First-principles data

methylated a-SiO₂ (SiOCH model) with 2.8 Si-CH₃ and 1.4 OH per nm², reaction O-[C3H9Si]* + HfCl4 → O-HfCl3* + [C3H9Si]Cl at a full inhibitor layer of (dimethylamino)trimethylsilane (bound by SiMe3(NMe2) + H* → SiC3H9* + C2H7N; 0.7 per nm²), lateral cell area: 1.45 nm² by rev-vdW-DF2//r2SCAN+rVV10 (remark: not checked against measurements; one patch of a glass that a learned potential made; the slab may have a lower form) => transition-state energy (relative to the separated reactants) 1.02 eV, activation barrier (from the adsorbed state) 1.42 eV, reaction energy (from the separated reactants to the adsorbed products) -0.44 eV, reaction energy (from the separated reactants to the separated products) 0.02 eV